With hybrid DFT (HSE06), we obtain for RbGaCr2O8 in C2/m a calculated maximum gap around the Fermi energy of 3.764 eV and a calculated occupied-unoccupied gap of 3.764 eV. Calculations on Re_Pt (site 2 of 3) in platinum(II) sulfide in #84 (1 out of 16) with DD-RSH-CAM yield a calculated maximum gap around the Fermi energy of 0.540 eV, a calculated occupied-unoccupied gap of 0.540 eV, a net spin magnetic moment per cell of 3 μB and a maximum local spin moment of 1.961 μB. When undoped PtS (P42/mmc) is measured, the band gap is 0.64 eV (thermal gap). With DFT (LDA), we obtain for a neutral Te vacancy (site 2 of 4) in Cd2Hg5Te7 in I-4m2 (28-atom cell) a calculated maximum gap around the Fermi energy of 0.277 eV and a calculated occupied-unoccupied gap of 0.277 eV. With DFT-PBEsol, we obtain for Ca_Ba^{0} (site 2 of 2) in ordered Ba0.75Ca0.25F2 in #139 (24-atom simulation cell) (remark: doubtful: it relaxed to a cell whose proportions differ from the given one's by over 8%) a calculated maximum gap around the Fermi energy of 6.308 eV and a calculated occupied-unoccupied gap of 6.308 eV. Calculations on a neutral Mg vacancy in MgMoF5 in C2/c (28-atom cell) with hybrid DFT (HSE06) (remark: not the ground state) yield a calculated maximum gap around the Fermi energy of 1.600 eV, a calculated occupied-unoccupied gap of 0.137 eV, a net spin magnetic moment per cell of 10 μB and a maximum local spin moment of 1.719 μB. Calculations on BaI2O6 in #15 with vdW-DF3-opt2 yield a calculated maximum gap around the Fermi energy of 3.677 eV and a calculated occupied-unoccupied gap of 3.677 eV. Calculations on P_Se (next to 1 Ga and 3 Zn) in AgZn2GaSe4 in #6 (1 out of 16) with r²SCAN+SOC yield a calculated maximum gap around the Fermi energy of 0.340 eV and a calculated occupied-unoccupied gap of 0.000 eV. Calculations on AgInP2Se6 in #163 with DFT (LDA) yield a calculated maximum gap around the Fermi energy of 0.424 eV and a calculated occupied-unoccupied gap of 0.424 eV. Calculations on Ir_Cu in hexagonal delafossite YCuO2 (dopant: Ir, 25%) with mBEEF (remark: doubtful: the moment doesn't fit the electron count, so bands are partly filled on this k-mesh) yield a calculated maximum gap around the Fermi energy of 0.854 eV and a calculated occupied-unoccupied gap of 0.000 eV. In experiments on undoped YCuO2 (phase not stated), the optical gap is 3.5 eV. With DFT (r2SCAN), we obtain for K3Cu3As2 in #166 a calculated maximum gap around the Fermi energy of 1.445 eV and a calculated occupied-unoccupied gap of 1.445 eV. Calculations on Sb_Bi in K2InBiBr6 in #146 (1 out of 4) with evGW0@PBEsol yield a calculated maximum gap around the Fermi energy of 2.955 eV and a calculated occupied-unoccupied gap of 2.955 eV. Calculations on S_Se (next to 1 Mg and 3 Zn) in ordered Mg0.5Zn0.5Se0.75Te0.25 in #8 (1 out of 12) with hybrid DFT (HSE06) yield a calculated maximum gap around the Fermi energy of 2.408 eV and a calculated occupied-unoccupied gap of 2.408 eV. Calculations on NaAgIn2Te4 in #82 with DD-PBE0 yield a calculated maximum gap around the Fermi energy of 1.350 eV and a calculated occupied-unoccupied gap of 1.350 eV. Calculations on Cl_i^{0} in Fr2TaSCl5 in #107 (36-atom simulation cell) with DFT (r2SCAN) yield a calculated maximum gap around the Fermi energy of 2.129 eV and a calculated occupied-unoccupied gap of 0.000 eV. Calculations on Te substituting for S (7-fold site) in Na2PtS2 in Cmc21 (1 in 12) with AM05 yield a calculated maximum gap around the Fermi energy of 1.038 eV and a calculated occupied-unoccupied gap of 1.038 eV. Calculations on C_N in ordered Ca2NCl0.5I0.5 in #166 (1 out of 8) with PBEsol+D3 yield a calculated maximum gap around the Fermi energy of 1.479 eV and a calculated occupied-unoccupied gap of 0.000 eV. With MVS, we obtain for Ga5AlP2Sb4 in #1 a calculated maximum gap around the Fermi energy of 1.575 eV and a calculated occupied-unoccupied gap of 1.575 eV. Calculations on double perovskite Ca2ScSbO6 with DFT (LDA) yield a calculated maximum gap around the Fermi energy of 3.841 eV and a calculated occupied-unoccupied gap of 3.841 eV. With HSE06+D3(BJ), we obtain for ordered GaSe0.75S0.25 in #187 a calculated maximum gap around the Fermi energy of 1.789 eV and a calculated occupied-unoccupied gap of 1.789 eV. With hybrid DFT (HSE06), we obtain for V_H^{0} in KHClI in #6 (32-atom simulation cell) a calculated maximum gap around the Fermi energy of 2.914 eV, a calculated occupied-unoccupied gap of 1.885 eV, a net spin magnetic moment per cell of 1 μB and a maximum local spin moment of 0.417 μB. With PBE0-1/3, we obtain for C_S (4-fold site) in Mo3S4 in #148 (1 out of 16) (remark: doubtful: the k-mesh, or the interpolation on it, may be too coarse) a calculated maximum gap around the Fermi energy of 1.103 eV and a calculated occupied-unoccupied gap of 1.103 eV. When undoped Mo3S4 (Mo6PbS8 type, R-3) is measured, the band gap is 0 eV (a metal, no gap). With DFT (r2SCAN), we obtain for C_P (next to 1 Al and 3 Ga) in ordered Ga3.5Al0.5N3P in #8 (1 out of 4) a calculated maximum gap around the Fermi energy of 0.299 eV and a calculated occupied-unoccupied gap of 0.000 eV. With hybrid DFT (HSE06), we obtain for TlInBr3 in #146 a calculated maximum gap around the Fermi energy of 2.005 eV and a calculated occupied-unoccupied gap of 2.005 eV. With LAK, we obtain for P_O in Ba2SnTiO6 in #225 (dopant: P, 16.7%) a calculated maximum gap around the Fermi energy of 0.442 eV and a calculated occupied-unoccupied gap of 0.000 eV.